Calculations on S on O's site next to a vacancy of O in monoclinic HfO2 [P21/c] (charge +1, spin 1/2, on the O site with 3 Hf at a mean 2.08 Å and the O site with 3 Hf at a mean 2.08 Å, about C1 symmetry, nucleus: Hf with 7 O at 2.04 to 2.24 Å, 3.89 Å from the atom with the most spin) with PBEsol on HSE06 geometries (remark: hardly checked against measurements for such a metal; the orbital term is left out, and may be large; the isotropic part lacks core polarization) yield an A_iso(¹⁷⁷Hf) of 14.2 MHz and a ¹⁷⁷Hf anisotropic hyperfine parameter b (A∥ = a + 2b) of -0.36 MHz.